First-principles data

Formula	Symmetry	Functional	Result
Al16Ru7Sc6	Fm-3m	r²SCAN	Sc 3d partial density of states at the Fermi level per eV per Sc atom 0.90; Ru 4d partial density of states at the Fermi level per eV per Ru atom 0.64; Al 3p partial density of states at the Fermi level per eV per Al atom 0.36
Hf3VMn8	P3m1	r²SCAN	Hf 5d partial density of states at the Fermi level per eV per Hf atom 0.42; V 3d partial density of states at the Fermi level per eV per V atom 0.54; Mn 3d partial density of states at the Fermi level per eV per Mn atom 0.32
In3Pt7	C2/m	r²SCAN	Pt 5d partial density of states at the Fermi level per eV per Pt atom 0.54; In 5s partial density of states at the Fermi level per eV per In atom 0.069; In 5p partial density of states at the Fermi level per eV per In atom 0.19
MoSn2	P6222	r²SCAN	Mo 4d partial density of states at the Fermi level per eV per Mo atom 0.74; Sn 5s partial density of states at the Fermi level per eV per Sn atom 0.020; Sn 5p partial density of states at the Fermi level per eV per Sn atom 0.18
Fr3NaCd2F9	P-3m1	r²SCAN	Cd 4d partial density of states at the Fermi level per eV per Cd atom 0.34; F 2p partial density of states at the Fermi level per eV per F atom 0.33
Fe4Ni4PdS8	F-43m	r²SCAN	Ni 3d partial density of states at the Fermi level per eV per Ni atom 0.47; Fe 3d partial density of states at the Fermi level per eV per Fe atom 0.52; Pd 4d partial density of states at the Fermi level per eV per Pd atom 0.39; S 3p partial density of states at the Fermi level per eV per S atom 0.18
CuGaPd2	Fm-3m	r²SCAN	Pd 4d partial density of states at the Fermi level per eV per Pd atom 0.32; Cu 3d partial density of states at the Fermi level per eV per Cu atom 0.11; Ga 4s partial density of states at the Fermi level per eV per Ga atom 0.065; Ga 4p partial density of states at the Fermi level per eV per Ga atom 0.52
MgRb2Te4U	P2/m	r2SCAN+rVV10	U 6d partial density of states at the Fermi level per eV per U atom 0.059; U 5f partial density of states at the Fermi level per eV per U atom 1.56; Te 5s partial density of states at the Fermi level per eV per Te atom 0.004; Te 5p partial density of states at the Fermi level per eV per Te atom 0.13
N3Sc2Sn3Zr4	C2/c	r²SCAN	Sc 3d partial density of states at the Fermi level per eV per Sc atom 0.46; Zr 4d partial density of states at the Fermi level per eV per Zr atom 0.67; Sn 5s partial density of states at the Fermi level per eV per Sn atom 0.029; Sn 5p partial density of states at the Fermi level per eV per Sn atom 0.24; N 2p partial density of states at the Fermi level per eV per N atom 0.066
CuGaZr	P6_3/mmc	r²SCAN	Zr 4d partial density of states at the Fermi level per eV per Zr atom 1.40; Cu 3d partial density of states at the Fermi level per eV per Cu atom 0.28; Ga 4s partial density of states at the Fermi level per eV per Ga atom 0.005; Ga 4p partial density of states at the Fermi level per eV per Ga atom 0.44
La2Pt5Ga4	Fmmm	r²SCAN	La 5d partial density of states at the Fermi level per eV per La atom 0.67; La 4f partial density of states at the Fermi level per eV per La atom 0.10; Pt 5d partial density of states at the Fermi level per eV per Pt atom 0.21; Ga 4s partial density of states at the Fermi level per eV per Ga atom 0.041; Ga 4p partial density of states at the Fermi level per eV per Ga atom 0.36
Au6HfMg5	Immm	r²SCAN	Hf 5d partial density of states at the Fermi level per eV per Hf atom 1.20; Au 5d partial density of states at the Fermi level per eV per Au atom 0.065